We ran rVV10 on TiZrSeTe3 (P3m1) and found that its K_0 is 34 GPa.